{"formula": "periclase (magnesium monoxide)", "case": "Na(Mg)-Ti(Mg) pair, charge -1, spin 1, about C2v symmetry, nucleus: Na with 6 O at 2.21 to 2.23 Å, part of the defect, 2.96 Å from the atom with the most spin", "xc": "r²SCAN on HSE06 geometries", "²³Na NQCC [MHz]": 0.39, "net spin within the atom's Voronoi cell [electrons]": 0.003}
{"formula": "w-aluminium nitride", "case": "Na(Al), charge +1, spin 3/2, about C3v symmetry, nucleus: Na with 4 N at 2.19 to 2.22 Å, part of the defect, 2.19 Å from the atom with the most spin", "xc": "HSE", "²³Na NQCC [MHz]": -2.17, "EFG asymmetry (Vxx − Vyy)/Vzz": 0.00, "net spin within the atom's Voronoi cell [electrons]": 0.077, "site-projected net spin of s character (PAW sphere) [electrons]": -0.008, "l = 1 component of the spin population in the atom's PAW sphere [electrons]": 0.034}